First-principles data

DFT (PBEsol) run on GeHf2PdPtSi (Pmm2) finished: theoretical electronic band gap = 0.80 eV
PET-OMAD-S+D3(BJ) (machine-learned potential) run on ordered Mg0.5Cd0.5Cl2, ultrathin sheet, uniaxial strain εyy = +2%, y in-plane and ⊥ shortest lattice vector finished: strain-induced change in total energy = 1.582 meV/atom, σ2D (uniaxial, tensile positive) = 0.637 N/m
DFT (PBE) run on PtSSe, ultrathin sheet finished: cell length a = 3.654 Å, b = 6.333 Å, mean NN distance = 2.440 Å, thickness t measured between outermost atomic centres = 2.635 Å, d_min(Pt–first shell) = 2.405 Å, longest Pt–neighbour distance in the first coordination sphere = 2.522 Å
r²SCAN+rVV10 run on ordered TaMoSe0.5Te3.5 (Pm) finished: ρ = 8.225 g/cm3, mean NN distance = 2.720 Å, cell length a = 6.401 Å, b = 3.513 Å, cell length c = 13.73 Å, conventional unit cell angle β = 93.99 degrees
r²SCAN+rVV10 run on Ag3In3SbSn (Pm), +1.2% equibiaxial strain in (010) (remark: doubtful) finished: electronic density of states near the Fermi level (within about 0.2 eV) = 0.354 states/eV per atom
DFT (PBEsol) run on Li2NiW2O8 (P-1), -0.5% biaxial strain in the (010) plane finished: longest Ni–neighbour distance in the first coordination sphere = 2.113 Å, ε⊥ (normal to the (010) plane) = 0.388 %
MACE-MPA-0 (machine-learned potential) run on Ba2BiO6Sc (P4/mmm) finished: Hill-averaged shear modulus GH = 66.69 GPa, Young's modulus E in the Hill approximation = 165.6 GPa, C11 = 216.9 GPa, C12 = 47.18 GPa, C13 = 53.41 GPa, C33 = 217.7 GPa
HSE06@PBE run on ordered Cd0.5Zn0.5Te (P3m1), +2% equibiaxial strain in (0001) finished: theoretical lowest direct band-gap energy E_dir = 1.418 eV
DFT (PBE) run on AlNiTi (P3m1) finished: theoretical electronic band gap = 0.00 eV
PBE+D3(BJ) run on As2CdZn2 (P-42m) (remark: doubtful) finished: electronic density of states near the Fermi level (within about 0.2 eV) = 0.158 states/eV per atom
SevenNet-l3i5 (machine-learned potential) run on Si2W2Zr (I4/mmm) finished: volume per atom = 17.3 Å^3/atom
DFT (PBEsol) run on Ag2AsBiK4 (Amm2) finished: effective mass of electrons = 0.23 m₀
DFT (PBEsol) run on double perovskite Cs2F6NaSc finished: theoretical lowest direct band-gap energy E_dir = 7.007 eV
rVV10 run on C5GeSn6 (P3m1) finished: electronic density of states near the Fermi level (within about 0.4 eV) = 0.229 states/eV per atom
SevenNet-0 (machine-learned potential) run on Sn2PbSi5 (P-42m), on the lattice of Sn2GeSi5 finished: C44 = 14.83 GPa, Poisson's ratio (Voigt–Reuss–Hill average) = 0.437, longitudinal wave speed cL in a polycrystal = 4.413 km s⁻¹, shear sound speed (polycrystalline) = 1.472 km s⁻¹, Debye temperature derived from elastic moduli = 173.3 K
MACE-MPA-0 (machine-learned potential) run on BrCdHgP (Pmm2), [010] axis strained uniaxially by +1% (remark: without LO-TO splitting) finished: highest Γ-point phonon frequency = 353 cm⁻¹
DFT (PBEsol) run on HfTa4C5 (tetratantalum hafnium pentacarbide) (Immm), [001] axis strained uniaxially by -1% finished: theoretical electronic band gap = 0.00 eV
DFT (PBEsol) run on ordered Sn1.5Ge1.5N4 (Pm) finished: d_min(Sn–first shell) = 1.982 Å, longest Sn–neighbour distance in the first coordination sphere = 2.100 Å
PET-OMat-S (machine-learned potential) run on ThZn2 (P6/mmm) finished: lowest q = 0 optical phonon frequency ν_opt (minus sign if imaginary) = 101.0 cm⁻¹
DFT (PBEsol) run on KLaNb2O6 (P4/mmm) finished: ΔEf = -2.88 eV per atom
PW91 run on Cr3Si4V (R3), +1.6% equibiaxial strain in (0001) finished: electronic density of states near the Fermi level (within about 0.2 eV) = 0.971 states/eV per atom, strain-induced change in total energy = 6.784 meV/atom, mean in-plane normal stress in the tension-positive convention = 5.556 GPa
SevenNet-0 (machine-learned potential) run on L12 Ag3In finished: lowest q = 0 optical phonon frequency ν_opt (minus sign if imaginary) = 73.04 cm⁻¹
SevenNet-l3i5 (machine-learned potential) run on CaMnSe3 (I4/m), under biaxial strain of +1.5% in the (110) plane, other dimensions fixed (remark: not the ground state; doubtful: it relaxed to a cell whose proportions differ from the given one's by over 8%) finished: strain-induced change in total energy = 4.410 meV/atom, mean in-plane normal stress in the tension-positive convention = 1.984 GPa
DFT (PBEsol) run on MgO6Zn5 (C222), [001] axis strained uniaxially by +1.5% finished: hole effective mass mh* harmonically averaged over directions = 0.513 m₀, strain-induced change in total energy = 0.453 meV/atom, σ_uniaxial (tensile > 0) = 0.874 GPa